Computed values

1. NaBa2TcH6 (space group Fm-3m): r2SCAN meta-GGA stiffness coefficient c11 102 GPa, stiffness coefficient c12 28.3 GPa, stiffness coefficient c44 28.4 GPa
2. ZnBe3Te4 (space group #215): r2SCAN meta-GGA stiffness coefficient c11 91.8 GPa, stiffness coefficient c12 39.0 GPa, stiffness coefficient c44 45.5 GPa
3. ordered Ge0.25Si0.75O2 (space group #154): r2SCAN meta-GGA stiffness coefficient c11 79.4 GPa, stiffness coefficient c12 16.2 GPa, stiffness coefficient c13 19.4 GPa, stiffness coefficient c33 110 GPa, stiffness coefficient c44 53.2 GPa, stiffness coefficient c14 11.5 GPa
4. La4SiSbTe2 (space group #10): r²SCAN+rVV10 stiffness coefficient c46 20.4 GPa
5. Ni4Si (space group #87): r2SCAN meta-GGA stiffness coefficient c11 322 GPa, stiffness coefficient c12 195 GPa, stiffness coefficient c13 203 GPa, stiffness coefficient c33 296 GPa, stiffness coefficient c44 110 GPa, stiffness coefficient c66 94.9 GPa
6. RbZnPO4 (space group P21): r2SCAN meta-GGA stiffness coefficient c44 27.3 GPa, stiffness coefficient c55 23.1 GPa, stiffness coefficient c66 17.8 GPa, stiffness coefficient c15 2.8 GPa, stiffness coefficient c25 -6.1 GPa, stiffness coefficient c35 2.3 GPa
7. Hf2ON2 (space group #1): r2SCAN meta-GGA stiffness coefficient c45 8.4 GPa, stiffness coefficient c46 -0.5 GPa, stiffness coefficient c56 -0.9 GPa
8. ordered Mg0.8Zn0.2 (space group #87): r2SCAN meta-GGA stiffness coefficient c16 3.5 GPa
9. MnN2O2 (space group #11): r²SCAN+rVV10 stiffness coefficient c11 150 GPa, stiffness coefficient c12 28.1 GPa, stiffness coefficient c13 5.0 GPa, stiffness coefficient c22 181 GPa, stiffness coefficient c23 2.3 GPa, stiffness coefficient c33 7.9 GPa
10. Sc2CrIrO8 (space group #65): r2SCAN meta-GGA stiffness coefficient c44 61.4 GPa, stiffness coefficient c55 147 GPa, stiffness coefficient c66 33.8 GPa
11. Ca2AlSi (space group #38): r2SCAN meta-GGA stiffness coefficient c11 117 GPa, stiffness coefficient c12 21.6 GPa, stiffness coefficient c13 24.3 GPa, stiffness coefficient c22 81.5 GPa, stiffness coefficient c23 23.1 GPa, stiffness coefficient c33 90.3 GPa
12. YTaIr2Sb2 (space group #31): r2SCAN meta-GGA stiffness coefficient c11 249 GPa, stiffness coefficient c12 95.8 GPa, stiffness coefficient c13 104 GPa, stiffness coefficient c22 220 GPa, stiffness coefficient c23 94.0 GPa, stiffness coefficient c33 241 GPa
13. TiNiSi-type LaPtSn (space group #62): r2SCAN meta-GGA stiffness coefficient c44 45.7 GPa, stiffness coefficient c55 33.4 GPa, stiffness coefficient c66 36.8 GPa
14. Zr2NiRh (space group #11): r2SCAN meta-GGA stiffness coefficient c11 203 GPa, stiffness coefficient c12 148 GPa, stiffness coefficient c13 126 GPa, stiffness coefficient c22 211 GPa, stiffness coefficient c23 139 GPa, stiffness coefficient c33 180 GPa
15. Rb2Co3S4 (space group #72): r2SCAN meta-GGA stiffness coefficient c11 59.4 GPa, stiffness coefficient c12 25.4 GPa, stiffness coefficient c13 19.8 GPa, stiffness coefficient c22 61.0 GPa, stiffness coefficient c23 21.6 GPa, stiffness coefficient c33 51.7 GPa
16. La2RhSi2 (space group #12): r2SCAN meta-GGA stiffness coefficient c46 -4.9 GPa